formula, case, theory, remark, result
a Si dangling bond (backed by two O and one Si) near the interface of SiO2 on Si0.75Ge0.25(110) strained to Si, "1.4 Å into the amorphous SiO2 from interface 1, total charge 0, reaction: Si-F + H2O → Si-OH + HF", r²SCAN, one path at one site in one model; an end point may not be fully relaxed; the reactants have a lower arrangement; not checked against measurements, energy of the initial state relative to the neutral passivated site alone and H2O in the gas 0.55 eV
"Si(100)-(2×1), with one OH and one H on each dimer, and every OH on the same side of the row", "C atom (in C6H16HfN2; bonded to 3 H and N; one of 2 alike) of the adsorbed product of the step O-H* + O-Hf(NEtMe)3* → (O)2Hf(NEtMe)2* + HNEtMe (earlier: Hf(NEtMe)4 binds at O-H and loses NEtMe as HNEtMe), coverage 0.85 per nm²", PBEsol ΔSCF on r2SCAN+rVV10 geometries, "not checked against measurements; the surface is metastable, as it has a lower form; the product may have lower forms", "core-level C 1s binding-energy shift (relative to C bonded to 3 H and N in gaseous Hf(NEtMe)4, a mean over 4 such atoms) -0.50 eV"
reaction Ru(cyclo[CH2CHCHCHCHCH])* → Ru* + cyclo[CH2CHCHCHCHCH]* on Ru/Si-terminated CsCl-type RuSi(110) precovered with 14.4 Si per nm², in-plane cell area 0.97 nm², rev-vdW-DF2, this method puts whole depositions too far uphill, reaction energy (each species adsorbed separately) -0.04 eV
clean W(110), "reaction ZnEt* → Zn* + Et* (further dissociation; following ZnEt2 → ZnEt* + Et*; the grafted Zn is bonded to three W of the surface), A = 1.13 nm² per surface cell", r2SCAN+rVV10, not checked against measurements, "reaction energy -0.01 eV; reaction energy (to the product, at the best site found) -0.65 eV"